Simulation summary

Compound; Symmetry; System; Functional; Result
ordered In₀.₅Ga₀.₅Se; P-3m1, #164; -; PET-OMat-S+D3(BJ) (machine-learned potential); ΔE_f -0.50 eV atom⁻¹
K₆SO₅; P31m, #157; -; SevenNet-l3i5 (machine-learned potential); maximum zone-centre phonon frequency ω_max of the modelled cell 818.8 cm^-1
TaZrS4; P2/m; -; PBE+D3(BJ); ΔE_f -1.38 eV atom⁻¹
ordered W₀.₅Mo₀.₅O₃; P2₁/m, #11; N substituting for O (site 6 of 6), with 8.33% nitrogen; B3LYP; "cell spin magnetic moment 1 μ_B; maximum atom-resolved spin moment 0.598 μ_B"
LiBiO3; R-3c; -; PBEsol; mean atomic volume 11.9 Å^3/atom
Ge3Si; P-4m2; neutral Ge vacancy (next to 2 Ge and 2 Si), 32-atom cell, Ge-rich; MACE-MPA-0 (machine-learned potential); ΔE_f 2.25 eV
HfO₂; -; thin film exposing the (001) face, about 8 Å thick, with tungsten in place of the outermost hafnium; PBEsol; IP 3.77 eV
ordered In₀.₇₅Ga₀.₂₅Sb; P-43m, #215; neutral Sb self-interstitial, 32-atom simulation cell; PBE; max. displacement of host atoms 1.036 Å